Compound; Symmetry; Theory; Result
Pt₄Ag₂Au₅; P-1; DFT-r2SCAN; "field gradient Vzz (Ag) -3.32 ×10²¹ V/m²; field gradient's asymmetry (Ag) 0.75"
Sr₂Pt₄As₂P; I-4m2; DFT-r2SCAN; "field gradient Vzz (Sr) -2.36 ×10²¹ V/m²; field gradient's asymmetry (Sr) 0.92; quadrupole coupling size (Sr) 17.4 MHz; highest NQR line (Sr) 2.69 MHz; field gradient Vzz (As) 4.48 ×10²¹ V/m²; field gradient's asymmetry (As) 0.49"